Pt2GeSi in Pmc21 by r2SCAN -> volume 15.8 Å³/atom
tetragonal BeCuAsO₄ in I4̄, #82 by r2SCAN -> nearest neighbours (Be–O) 1.63 Å, nearest neighbours (As–O) 1.70 Å, nearest neighbours (Cu–O) 2.10 Å
orthorhombic Ce₄O₄Br₃Cl in Amm2, #38 by r2SCAN+rVV10 -> volume 20.2 Å³/atom
monoclinic Pt₈V₂Nb in C2/m, #12 by r2SCAN -> formation energy -0.58 eV/atom